DFT results

We ran PBEsol on HSE06 geometries on La on Hf's site next to Sc on Hf's site in monoclinic HfO2 in P21/c (charge -1, spin 1/2, about C1 symmetry, nucleus: Hf with 7 O at 2.05 to 2.22 Å, 3.05 Å from the atom with the most spin) (remark: this charge is never the stable one) and found that its Voronoi atomic spin population ρ is -0.004 electrons. When the vacancy-nitrogen pair (VO–NO) in hafnon (hafnium silicate) (C1-symmetric defect with net charge +3) is calculated with HSE06 at r²SCAN's lattice, the N–O bond length at the defect is 1.523 Å. We ran optB88-vdW//rev-vdW-DF2 on the reaction Al(N(CH3)2)3F* → Al(N(CH3)2)3* + F* on Al-terminated D023-ZrAl3(110) (remark: the same calculation in rev-vdW-DF2 missed its lab check) and found that its energy barrier for the surface reaction from the adsorbed initial state is 0.56 eV. We ran PBEsol on HSE06 geometries on the vacancy-hafnium pair (VO–HfY) in cubic yttrium oxide (charge 0, spin 1/2, on the Y site with 6 O at a mean 2.28 Å, about C1 symmetry, nucleus: Y with 5 O at 2.24 to 2.35 Å, with the most spin) (remark: hardly checked against measurements for such a metal; the orbital term is left out, and may be large; the isotropic part lacks core polarization) and found that its ⁸⁹Y isotropic hyperfine coupling constant is -23.0 MHz and its anisotropic ⁸⁹Y hyperfine parameter b (A∥ = a + 2b) is -3.91 MHz.